Within PBEsol, CoSn2 (I4/mcm) is found to have an E_form of -0.15 eV atom⁻¹. Within LDA, KMgCuSe2 (P2/c, monoclinic) (remark: doubtful: it includes the strain energy of another functional's geometry) is found to have an E_form of -0.88 eV atom⁻¹. Within HSE06, ordered BaCuCrTe2.5S0.5 (Pm, monoclinic) (remark: doubtful: it includes the strain energy of another functional's geometry) is found to have an E_form of -0.98 eV atom⁻¹. TaNb3Ru5Co (Cm, monoclinic) was studied in PET-OMat-S (machine-learned potential), where its E_form equals -0.21 eV atom⁻¹. Within BEEF-vdW, Ca2NH (R-3m, rhombohedral) (remark: doubtful: it includes the strain energy of another functional's geometry) is found to have an E_form of -0.82 eV atom⁻¹. Within r2SCAN, Mn2Pt2Ni7 (C2/m) is found to have an E_form of -0.14 eV atom⁻¹. Within AM05, Sr2Al3 (Cmcm, orthorhombic) (remark: doubtful: it includes the strain energy of another functional's geometry) is found to have an E_form of -0.12 eV atom⁻¹. Within MACE-MPA-0 (machine-learned potential), V5Mo4 (I4/mmm, tetragonal) is found to have an E_form of -0.10 eV atom⁻¹.